DFT results

We ran HSE06 on H interstitial near the SiO2–Si(110) interface (4.4 Å into the amorphous SiO2 from interface 1, bonded to 1 O at charge +1, bonded to 1 Si at charge -1) (remark: one site in one model; this method missed its lab check) and found that its isotropic HFCC (1H) of the atom with the largest spin population, charge state 0 is 1454.3 MHz.